With RPBE, we obtain for Cl substituting for Ti at the (011) twin boundary in C54 TiSi2 (0.88 solute atoms per nm², with a the shortest axis and c the longest) (remark: not checked against measurements) a minimum E_seg with respect to an equivalent bulk TiSi2 site (negative if bound) of -1.18 eV.